Q: What does MACE-MPA-0 (machine-learned potential) give for a neutral Bi monovacancy in CuBiOTe [#129] (32-atom cell, from the pure elements)?
A: The defect formation energy is 0.2 eV.

Task: estimate the rev-vdW-DF2 result for a neutral Sn-on-Ge antisite (next to 4 Ge) in SnGe3 [P-4m2] (32-atom cell, Ge-rich) (remark: doubtful: it includes the strain energy of another functional's geometry).
Answer: defect formation energy 0.0 eV

Q: What does PET-OMat-S (machine-learned potential) give for a neutral Sn-on-Si antisite (site 1 of 2) in SnSi6Ge7 [R3] (28-atom cell, from the pure elements)?
A: The defect formation energy is 0.3 eV.

Q: What does MACE-MPA-0 (machine-learned potential) give for a neutral Al monovacancy (site 1 of 2) in gallium aluminum arsenide (Ga2AlAs3) [#1] (24-atom cell, from the pure elements)?
A: The defect formation energy is 3.0 eV.

Task: estimate the r²SCAN result for neutral Ge on the W site in WGeSi [#107] (27-atom cell, from the pure elements) (remark: doubtful: it includes the strain energy of another functional's geometry).
Answer: defect formation energy 4.8 eV

Task: estimate the PET-OMAD-S+D3(BJ) (machine-learned potential) result for neutral Hf on the Ti site in hafnium titanate (HfTiO4) [#113] (24-atom cell, from the pure elements).
Answer: defect formation energy -1.2 eV

Q: What does GGA-PBEsol give for neutral S on the Zn site (site 3 of 6) in Zn6SSe5 [#1] (24-atom cell, from the pure elements)?
A: The defect formation energy is 3.3 eV.

Q: What does GGA-PBE give for neutral interstitial C in manganese diboride (MnB2) [#191] (24-atom cell, B-rich) (remark: not the ground state)?
A: The defect formation energy is 5.1 eV.

Task: estimate the PET-OMAD-S (machine-learned potential) result for a neutral H interstitial in HfW5N6 [P-31m] (36-atom cell, from the pure elements).
Answer: defect formation energy 1.6 eV

Task: estimate the PBE+D3(BJ) result for a neutral C monovacancy in 2H-silicon carbide (36-atom cell, C-rich) (remark: doubtful: it includes the strain energy of another functional's geometry).
Answer: defect formation energy 4.9 eV

Q: What does GGA-PBE give for a neutral O interstitial in spinel ZnGa2O4 [Fd-3m] (28-atom cell, from the pure elements)?
A: The defect formation energy is 2.4 eV.

Task: estimate the GGA-PBEsol result for neutral N on the Li site in lithium nitrate (LiNO3) [#167] (40-atom cell, from the pure elements).
Answer: defect formation energy 10.3 eV

Task: estimate the GGA-PBE result for neutral interstitial C in La3Si3Sb [#187] (28-atom cell, from the pure elements) (remark: doubtful: it includes the strain energy of another functional's geometry).
Answer: defect formation energy 1.5 eV

Q: What does PET-OMAD-S (machine-learned potential) give for neutral Hg on the Zn site (site 2 of 3) in mercury zinc sulfide (Hg2Zn3S5) [#8] (30-atom cell, from the pure elements)?
A: The defect formation energy is 1.2 eV.

Task: estimate the DFT-LDA result for a neutral W monovacancy in NbWS3Te [#156] (under +0.8% of biaxial strain in the (0001) plane (on the ordered crystal's own axes), 24-atom cell, from the pure elements) (remark: doubtful: it includes the strain energy of another functional's geometry).
Answer: defect formation energy 3.5 eV

Q: What does MACE-MPA-0+D3(BJ) (machine-learned potential) give for a neutral N monovacancy (site 3 of 8) in gallium aluminum nitride (GaAlN2) [#6] (32-atom cell, from the pure elements)?
A: The defect formation energy is 3.6 eV.